Computed values

r2SCAN+rVV10 predicts that GeMgTe2 in R-3m, no. 166 has a total magnetic moment per atom of 0.00 μ_B/atom.
r2SCAN+rVV10 gives BaBiPt in P-6m2, no. 187 a total magnetic moment per atom of 0.00 μ_B/atom.
r2SCAN meta-GGA predicts that B4Cr4MgSi in Cmmm, no. 65 has a formation energy of -0.22 eV/atom.
r2SCAN+rVV10 gives AgAuI4K2 in Fmm2, no. 42 a total magnetic moment per atom of 0.00 μ_B/atom.